cubic In2O3, Ga_In–Ga_In pair, charge +1, spin 1/2, on the In site with 6 O at a mean 2.18 Å and the In site with 6 O at a mean 2.19 Å, about C1 symmetry, nucleus: In with 6 O at 2.13 to 2.21 Å, 2.19 Å from the atom with the most spin | PBEsol on HSE06 geometries (remark: the isotropic part lacks core polarization) | A_iso(¹¹⁵In) -110 MHz | ¹¹⁵In anisotropic HF coupling A_aniso (A∥ = A_iso + 2A_aniso) -2.35 MHz